HSE06 ΔSCF run on amorphous SiO2 with an orthorhombic Hf0.5Zr0.5O2(100) overlayer, Zr atom (bonded to 6 O at 2.02 to 2.52 Å and 1 F at 2.12 Å; bonded to the added F; 1.4 Å into the orthorhombic Hf0.5Zr0.5O2 from the interface) at an O vacancy with added F (charge +1; 0.4 Å into the orthorhombic Hf0.5Zr0.5O2 from the interface) in a stack (remark: atoms' shifts narrowly missed their lab check; one small model of the interface; the alloy is an ordered stand-in) finished: Zr 3d binding energy shift with respect to the same atom without the defect = 0.47 eV
r2SCAN ΔSCF on HSE06 geometries run on amorphous ZrO2 film on amorphous Al2O3, Zr atom (bonded to 7 O at 1.99 to 2.35 Å; 2.0 Å from the defect's centre; 2.4 Å into the amorphous ZrO2 from the interface) at an O vacancy (charge +2; 4.2 Å into the amorphous ZrO2 from the interface) in a stack (remark: atoms' shifts narrowly missed their lab check; one small model of the interface; includes a wider rearrangement of the stack; atoms move off their sites) finished: Zr 3d binding energy shift with respect to the same atom without the defect = 0.20 eV